Simulation summary

r2SCAN+SOC run on La2AgAu3Sn4 [#115], neutral Au monovacancy (V_{Au}) (4-fold site), vs. pure elements, 30 atoms/cell (remark: doubtful: it includes the strain energy of another functional's geometry) finished: E_f = 1.20 eV
MACE-MPA-0 (machine-learned potential) run on ScCo4Sb2 [P42/mnm] finished: elastic tensor component C44 = 71.10 GPa, ν_VRH = 0.342, longitudinal wave speed c_L in a polycrystal = 5.074 km/s, shear sound speed (polycrystalline) = 2.486 km/s, Debye temperature (elastic) = 335.5 K
r2SCAN+SOC run on Zr5InPb3 [#193], Na-for-Zr substitution (Na_{Zr}) (7-fold site), substituted fraction x = 1/20 (remark: doubtful: it includes the strain energy of another functional's geometry) finished: substitution energy E_sub = 1.27 eV
vdW-DF-cx+U run on AmO2 [Fm-3m] finished: largest single-site spin moment (m_max) = 5.668 Bohr magnetons
LDA run on CsKS [#129] finished: computed VBM–CBM gap = 2.03 eV
SOGGA11 run on rock-salt ScSe [#225], C-for-Se substitution (C_{Se}), substituted fraction x = 1/16 finished: mean density of states in a window of roughly ±0.4 eV centred on E_F = 0.598 states/eV per atom
vdW-DF2 run on Ba2As [Fm-3m], (110) surface, 10.9 Å film finished: computed VBM–CBM gap = 0.00 eV
SG4 run on ScRu2Ge2 [#139], neutral Ru antisite on the Sc site (Ru_{Sc}), vs. pure elements, 25 atoms/cell (remark: doubtful: it includes the strain energy of another functional's geometry) finished: E_f = 4.34 eV
GGA-PBEsol run on Y3Al [Pm-3m] finished: V/N = 26.2 Å3/atom
r²SCAN run on MgCd3Hg3S7 [#1], Cu-for-Cd substitution (Cu_{Cd}) (site 1 of 3), substituted fraction x = 1/6 finished: substitution energy E_sub = 1.69 eV
r2SCAN-L run on Ra2CaPtO6 [#225], neutral Ra antisite on the Ca site (Ra_{Ca}), 40 atoms per supercell finished: mean density of states in a window of roughly ±0.4 eV centred on E_F = 0.677 states/eV per atom
r2SCAN+SOC run on BaMgAg [#129], (100)-oriented surface, film thickness 7.0 Å (remark: doubtful) finished: mean density of states in a window of roughly ±0.2 eV centred on E_F = 0.818 states/eV per atom
r2SCAN+SOC run on Zr4NS [#109], (100)-oriented surface, film thickness 7.9 Å finished: mean density of states in a window of roughly ±0.2 eV centred on E_F = 0.845 states/eV per atom
DD-r2SCANH run on Cd3ZnSe2Te2 [#160] finished: computed maximum bandgap in the neighbourhood of the Fermi energy = 1.392 eV, computed occupied-unoccupied gap = 1.392 eV
GGA-PBEsol run on MnFe4Co [#156], (11-20)-oriented surface, film thickness 6.1 Å (remark: doubtful) finished: mean density of states in a window of roughly ±0.2 eV centred on E_F = 1.223 states/eV per atom, spin polarization near the Fermi level = 1.51 %, largest single-site spin moment (m_max) = 2.828 Bohr magnetons
PET-MAD-S 1.6 (machine-learned potential) run on La2Ag4ZnAl3 [#21], neutral La antisite on the Al site (La_{Al}) (5-fold site), vs. pure elements, 30 atoms/cell finished: E_f = 1.69 eV
PET-OMAD-S (machine-learned potential) run on Ga5NAs4 [#44], neutral Ga monovacancy (V_{Ga}) (next to 1 N), vs. pure elements, 30 atoms/cell finished: E_f = 2.87 eV
GGA-PBEsol run on Ba2CuO3 [#71], Zn-for-Cu substitution (Zn_{Cu}), substituted fraction x = 1/5 finished: mean density of states in a window of roughly ±0.4 eV centred on E_F = 0.141 states/eV per atom
LDA run on PtNi2Cu5 [#55], Ag-for-Pt substitution (Ag_{Pt}), substituted fraction x = 1/4 (remark: doubtful: it includes the strain energy of another functional's geometry) finished: substitution energy E_sub = 0.80 eV
PET-OMat-S (machine-learned potential) run on Ta2Pt4Ni3 [#12] finished: lowest Γ-point phonon frequency excluding acoustic modes (imaginary reported as negative) = 70.77 cm-1
PBEsol+D3(BJ) run on NpIr2 [#227], Hf-for-Np substitution (Hf_{Np}), substituted fraction x = 1/8 finished: mean density of states in a window of roughly ±0.4 eV centred on E_F = 1.981 states/eV per atom, spin polarization near the Fermi level = 58.58 %, net spin magnetization integrated over the cell = 22 Bohr magnetons, largest single-site spin moment (m_max) = 3.099 Bohr magnetons
vdW-DF3-opt2 run on ordered Sc2In0.5Al0.5, thin film exposing the (11-20) face, with a thickness of about 7 Å finished: mean density of states in a window of roughly ±0.2 eV centred on E_F = 1.399 states/eV per atom
SevenNet-0 (machine-learned potential) run on Ru4IrNi2 [#156] finished: bulk modulus K = 253 GPa
SevenNet-0 (machine-learned potential) run on VCrFeSi [#216] finished: ΔE_f = -0.48 eV atom⁻¹
GGA-PBEsol run on Mn2Ni3Si [#194] finished: unit cell dimension a = 4.695 angstrom, length of lattice vector c = 7.266 angstrom
r²SCAN run on HfPt9Zn2 [#123], Ni-for-Pt substitution (Ni_{Pt}) (site 3 of 4), substituted fraction x = 1/18 finished: unit cell dimension a = 3.950 angstrom, length of lattice vector c = 11.55 angstrom, ⟨d_NN⟩ (dopant site, 12-fold coordination) = 2.719 angstrom, relative change in mean atomic volume = -1.220 %
rVV10 run on HfVSnS6 [#8] finished: V/N = 21.6 Å3/atom
PET-MAD-S 1.6 (machine-learned potential) run on BaMg2Bi2 [#139], neutral Bi monovacancy (V_{Bi}), vs. pure elements, 45 atoms/cell finished: E_f = 2.45 eV
HSE06 run on LiTiSi2O6 pyroxene, (001)-oriented surface, film thickness 5.0 Å finished: valence band maximum below the vacuum level = 6.36 eV
r²SCAN run on NaCl-type SnTe, P-for-Sn substitution (P_{Sn}), substituted fraction x = 1/16 (remark: doubtful: the cells may differ in a second way, such as a distortion that only some of them made, so their differences needn't come from the stated change) finished: unit cell dimension a = 6.385 angstrom, ⟨d_NN⟩ (dopant site, 6-fold coordination) = 3.217 angstrom, relative change in mean atomic volume = 0.659 %
HSE06 run on Tl2WCl4Br2 [#12], neutral Cl antisite on the Br site (Cl_{Br}), 36 atoms per supercell (remark: doubtful: the cells may be in different spin or electronic states, so their differences needn't come from the stated change) finished: mean density of states in a window of roughly ±0.4 eV centred on E_F = 0.252 states/eV per atom
WC run on GaAl3N2As2 [#6], Sn-for-Al substitution (Sn_{Al}) (site 1 of 3), substituted fraction x = 1/12 (remark: doubtful: it includes the strain energy of another functional's geometry) finished: substitution energy E_sub = 1.94 eV